1. Sc-doped AlN (P63mc, 2.78% of Al sites substituted, 1.3×10²¹ cm⁻³), without spin-orbit coupling, periodic arrangement of neutral dopant atoms, undoped bulk r2SCAN cell dimensions: LAK on r2SCAN geometries (remark: not checked against measurements) avg. energy of the Sc d level in the CB (vs. VBM) 5.85 eV, offset from the valence band maximum to the low-energy edge of the scandium d resonance in the conduction band 5.54 eV, maximum energy of the Sc d band within the conduction band (VBM = 0) 6.30 eV, occupancy of the Sc d level in the conduction band 0.0 %, fraction of the conduction-band Sc d level localized on Sc 71 %